First-principles data

According to PBEsol + Landauer transport, Si at the Σ5 (210)[001] symmetric tilt grain boundary in fcc Ir (substituting for Ir, 3.03 solute atoms per nm²) (remark: the same calculation in r2SCAN missed its lab check on pure metals' clean boundaries; may not be converged) has a specific resistance added to the clean boundary's of 0.275 fΩ m², a specific resistance of 0.723 fΩ m², a mean electron reflection probability of 59.8 % and a Landauer conductance per area of 0.8283 ×10¹⁵ S/m². According to RPBE + transition-state theory with r2SCAN vibrations, a native vanadium interstitial in Al$_{3}$V (I4/mmm, No. 139) (D0_22 structure) (remark: the same calculation in r2SCAN missed its lab check on diffusion in compounds; a lower path may exist) has a log10 of the defect's own diffusion coefficient in cm²/s at 300 °C (along c) of -15.9. At the RPBE level, a threefold-coordinated Si atom with one dangling bond and three O neighbours, near the interface between SiO$_{2}$ and Si$_{0.75}$Ge$_{0.25}$(001) strained to the Si lattice (3.6 Å into the amorphous SiO2 from interface 2, total charge 0, reaction: Si-Cl + H2O → Si-OH + HCl) (remark: one path at one site in one model; not checked against measurements) shows a reverse barrier of 1.25 eV. At the rev-vdW-DF2 level, an adlayer of atomic O on N/Ti-terminated TiN(100) (1.07 nm² cell) (remark: not checked against measurements; may be far too high, as forms that rebuild the surface were set aside) shows a mean formation energy per adsorbate (7.5 per nm², against O2(g)) of -2.31 eV.